Computed values

With TASK, we obtain for Si on C's site near the interface of nitrided SiO2 on the polar faces of 4H-SiC (0.7 Å into the 4H-SiC from interface 1, the Si face, (0001), of 4H-SiC against nitrided SiO2, at a site bonded to 4 Si) (remark: one site in one model; one charge is only metastable; includes a wider rearrangement of the stack; its rebonding leaves an atom further out short of a bond; not converged with the cell's size; the same calculation in HSE06 missed its lab check) a transition level above valence band of 4H-SiC (+4/+2) of -0.87 eV.